Calculated properties

Within PBEsol, the CaLaSi2 (001) surface (Cmcm, No. 63) (13.1 Å film) is found to have a γ_surf of 1.1 J m⁻².
Within r²SCAN, the InGa3AsSb3 (11-20) surface (R3m, No. 160) (6.5 Å film) is found to have a γ_surf of 0.5 J m⁻².
Within r2SCAN+SOC, the SrPdCuGe2 (100) surface (I-4m2, No. 119) (8.6 Å film) (remark: doubtful: it includes the strain energy of another functional's geometry) is found to have a γ_surf of 1.0 J m⁻².
the Ir2Si (001) surface (Pnma, No. 62) (7.6 Å film) was studied in HSE06 (remark: doubtful: it includes the strain energy of another functional's geometry), where its γ_surf equals 2.3 J m⁻².
Within LDA, the (001) surface of CoPSe (P213) (13.8 Å film) (remark: doubtful: it includes the strain energy of another functional's geometry) is found to have a γ_surf of 1.4 J m⁻².
the Sc4GaC2Bi (11-20) surface (P-6m2, No. 187) (6.7 Å film) was studied in HISS (remark: doubtful: it includes the strain energy of another functional's geometry), where its γ_surf equals 1.4 J m⁻².
Within LDA, the (100) surface of Pb3Sn2SSe4 (I4/mmm) (8.5 Å film) (remark: doubtful: it includes the strain energy of another functional's geometry) is found to have a γ_surf of 0.4 J m⁻².
Within LDA, the ZrNi4P2 (001) surface (P4_2/mnm, No. 136) (5.3 Å film) (remark: doubtful: it includes the strain energy of another functional's geometry) is found to have a γ_surf of 2.5 J m⁻².
the Mg2Cd2STe3 (010) surface (Cm, No. 8) (8.9 Å film) was studied in PET-OMAD-S+D3(BJ) (machine-learned potential), where its γ_surf equals 0.5 J m⁻².
the Hf5N4 (100) surface (I4/m, No. 87) (10.6 Å film) was studied in PET-OMAD-S (machine-learned potential), where its γ_surf equals 2.1 J m⁻².
the Ba2Sr2Zn (001) surface (I4/mmm, No. 139) (13.4 Å film) was studied in HSE06 (remark: doubtful: it includes the strain energy of another functional's geometry), where its γ_surf equals 0.4 J m⁻².
the Ni3Sn-type UPt3 (0001) surface (5.0 Å film) was studied in PBEsol+SOC (remark: doubtful), where its γ_surf equals 1.6 J m⁻².
Within MACE-MPA-0 (machine-learned potential), the PtNiAl2 (110) surface (Fm-3m, No. 225) (6.3 Å film) is found to have a γ_surf of 1.1 J m⁻².
Within HSE06, the TiIrCuAl (110) surface (F-43m, No. 216) (10.7 Å film) (remark: doubtful: it includes the strain energy of another functional's geometry) is found to have a γ_surf of 1.9 J m⁻².
the BaAg2 (11-20) surface (P6/mmm, No. 191) (7.2 Å film) was studied in r²SCAN, where its γ_surf equals 0.7 J m⁻².
Within r²SCAN, the (010) surface of Co2Pt6Ni (Fmmm) (11.2 Å film) is found to have a γ_surf of 1.7 J m⁻².